{"compound": "GeSi₇", "space_group": "P4̄3m", "system": "neutral silicon vacancy, lattice site 4e, (x, y, z) = (0.25, 0.25, 0.25), at the Si-rich chemical potential", "method": "r2SCAN meta-GGA", "ΔE_f without atomic relaxation [eV]": 3.95, "ΔM_net [μ_B]": 0.0}
{"compound": "Zn₄SeS₃", "space_group": "R3m", "system": "sulfur vacancy, at (0, 0, 0.56), Wyckoff 3a", "method": "r²SCAN with HSE06 band edges", "remark": "further charges may be stable", "charge-state transition level (2+/0) referenced to the VBM [eV]": 1.21, "charge-state transition level (2+/0) under the CBM [eV]": 1.51, "charge-state transition level (0/2-) referenced to the VBM [eV]": 2.33, "charge-state transition level (0/2-) under the CBM [eV]": 0.38}
{"compound": "YCoGe₂(131) surface", "space_group": "Cmcm", "system": "outermost layer Co, subsurface Ge", "method": "r2SCAN meta-GGA", "surface energy per unit area [J m-2]": 1.22}
{"compound": "AlWO₄", "space_group": "C2/m", "system": "oxygen-site fluorine, Wyckoff position 8j (0.15, 0.25, 0.3)", "method": "HSE06 hybrid DFT", "remark": "further charges may be stable", "charge-state transition level (1+/0) referenced to the VBM [eV]": 1.85, "donor ionization energy (1+/0) [eV]": 0.49}